Simulation summary

Crystal & Symmetry & System & Theory & Remark & Result \\
\hline
Ir7Ga & Fm-3m & - & HSE06 hybrid DFT & - & formation energy -0.14 eV per atom \\
Ga6N5As & Cm & neutral O interstitial, 24-atom cell & v2-sregTM & - & density of states within about 0.4 eV of the Fermi level 0.029 states/eV per atom \\
HfNiAl & P-62m & Au dopant on a Ni site (AuNi) (6-fold site), sublattice concentration 1/9 & DFT-LDA & doubtful: it includes the strain energy of another functional's geometry & substitution energy 0.68 eV \\
Ti2WMoC3 & P1 & Nb substituting for Mo, 1 in 4 & rev-vdW-DF2 & doubtful: it includes the strain energy of another functional's geometry & substitution energy -0.44 eV \\
ordered BaSe0.5Te0.5(110) & P4/mmm & 16.9 Å slab & HSE06 hybrid DFT & - & electron affinity 2.32 eV \\
ordered Mo0.75W0.25S2 & Imm2 & - & optB86b-vdW & - & calculated band gap 0.90 eV \\
YMn2Ge2 & I4/mmm & (100) surface, 7.8 Å film & HSE06 hybrid DFT & - & calculated band gap 0.00 eV \\
VHfTaC3 & P3m1 & neutral Hf vacancy (Vac_Hf) (site 1 of 2), supercell size: 48 atoms, reference: pure elements & DFT (PBEsol) & - & formation energy 6.53 eV \\
CsAuS(010) & Cmcm & 8.4 Å slab & MS2 & - & calculated smallest direct gap 2.021 eV \\
L12 Fe3Ga & - & Ag dopant on a Ga site (AgGa), sublattice concentration 1/8 & HSE06 hybrid DFT & - & substitution energy 1.37 eV \\
ordered KTe0.5S1.5 & P21/c & Nb dopant on a Te site (NbTe), sublattice concentration 1/4 & HSE06 hybrid DFT & doubtful: it includes the strain energy of another functional's geometry & substitution energy -2.51 eV \\
Hf2V3Rh & R-3m & Zr dopant on a Hf site (Zr_Hf), sublattice concentration 1/8 & optB88-vdW & doubtful: it includes the strain energy of another functional's geometry & substitution energy 0.13 eV \\